parascandolaite (KMgF3) was studied in GW (G₀W₀@PBE), where its calculated VBM–CBM gap equals 11.52 eV.

ordered AlP0.5As0.5 [R3m] (uniaxial [0001] strain of +1.5%) was studied in PET-MAD-S 1.6+D3(BJ) (machine-learned potential), where its atomic volume equals 21.6 Å3/atom.